Q: What does PBE0-D3(BJ) on r2SCAN+rVV10 geometries give for the reaction Si-O + H2 → Si-H + H-O of one molecule with one Si-O bond in amorphous SiOCN with 11 at.% H (Si₄₀O₄₀N₁₈C₁₀H₁₄ model) (one representative site, d(Si–O) = 1.63 Å, ∠Si–O–Si = 160°, attacked Si bound to 3 O + 1 C, leaving O to 2 Si) (remark: the glass is a bond-switching model)?
A: The calculated gap of the cell at Γ (before the molecule comes) is 6.67 eV, the calculated gap of the cell at Γ (with the molecule beside it, before it reacts) is 6.73 eV, the calculated gap of the cell at Γ (at the transition state) is 6.35 eV and the calculated gap of the cell at Γ (in the product) is 6.74 eV.

Q: What does B2GP-PLYP-D3(BJ)//ωB97X-D3(BJ) give for the gas-phase ion-pair formation e⁻ + PH2(NEtMe) → PH(NEtMe)⁺ + H⁻ + e⁻ (remark: not checked against measurements)?
A: The thermochemical threshold energy at 0 K is 9.05 eV.

Q: What does r2SCAN give for an unsupported (100) film with a thickness of 0.75 nm, made of AlRu [Pm3̄m] (thickness 5 atomic layers, two Al-terminated surfaces, plus an ordered top-side N adlayer, areal density 5.6 at./nm², T = 300 K, I ∥ [011]) (remark: not checked against measurements; the adsorbed layer is unstable against desorbing as molecules)?
A: The ballistic conductance per width (Fermi level shifted by -0.2 eV) is 8.06 G₀/nm, the ballistic conductance per width (Fermi level shifted by -0.1 eV) is 7.48 G₀/nm, the ballistic conductance per width (Fermi level shifted by +0.1 eV) is 6.24 G₀/nm and the ballistic conductance per width (Fermi level shifted by +0.2 eV) is 5.47 G₀/nm.

Task: estimate the r2SCAN+rVV10 result for one Sn atom on free-standing monolayer 1H-WS2 with two neighbouring empty S columns (remark: not checked against measurements).
Answer: barrier to pass through the sheet from where it lands 3.34 eV